DFT results

With rev-vdW-DF2, we obtain for Cp ligand loss from Al(CH$_3$CH(CH$_2$)CH$_3$)(Cp)* to give Al(CH$_3$CH(CH$_2$)CH$_3$)* and adsorbed Cp on Al/Ni-terminated NiAl(110) (remark: the saddle is mainly another motion than the bond's breaking) an Al–C distance in the transition state, breaking bond of 3.02 angstrom, a magnitude of the TS imaginary frequency with the slab atoms held fixed of 63 1/cm, a q$_{Bader}$(ads) at the TS of 0.15 e and a zero-point energy contribution to the forward activation barrier of -0.02 eV.
Calculations on the reaction Al(CH3CH(CH2)CH3)2(CH3CH(CH3)O)* → Al(CH3CH(CH2)CH3)(CH3CH(CH3)O)* + CH3CH(CH2)CH3* on Al-terminated γ-TiAl(110) with rev-vdW-DF2 yield an Al–C distance in the transition state, breaking bond of 2.50 angstrom, a magnitude of the TS imaginary frequency with the slab atoms held fixed of 87 1/cm, a q$_{Bader}$(ads) at the TS of -1.14 e and a zero-point energy contribution to the forward activation barrier of -0.01 eV.
Calculations on the reaction Al(CH3CH(CH2)CH3)3* → Al(CH3CH(CH2)CH3)2* + CH3CH(CH2)CH3* on Al-terminated Al3Ta(110) with rev-vdW-DF2 yield an Al–C distance in the transition state, breaking bond of 2.57 angstrom, a magnitude of the TS imaginary frequency with the slab atoms held fixed of 65 1/cm, a q$_{Bader}$(ads) at the TS of -0.66 e and a zero-point energy contribution to the forward activation barrier of 0.00 eV.
Calculations on the reaction Al(C2H5)(EtCp)* → Al(EtCp)* + C2H5* on Al-terminated RuAl(100) with rev-vdW-DF2 yield an Al–C distance in the transition state, breaking bond of 2.38 angstrom, a magnitude of the TS imaginary frequency with the slab atoms held fixed of 73 1/cm, a q$_{Bader}$(ads) at the TS of -0.87 e and a zero-point energy contribution to the forward activation barrier of 0.01 eV.
With rev-vdW-DF2, we obtain for the reaction Al(CH$_3$)* + H* → Al* + CH$_4$* on Al/Co-terminated CoAl(110) (remark: a lower path, on which other bonds change too, may exist) an Al–C distance in the transition state, breaking bond of 2.16 angstrom, a r(C···H) of the newly forming bond in the transition structure of 1.42 angstrom, a magnitude of the TS imaginary frequency with the slab atoms held fixed of 1320 1/cm, a q$_{Bader}$(ads) at the TS of 0.83 e and a zero-point energy contribution to the forward activation barrier of -0.02 eV.